First-principles data

zircon-type AsO4Sc in I41/amd; HSE06 hybrid DFT; formation enthalpy: -2.36 eV atom⁻¹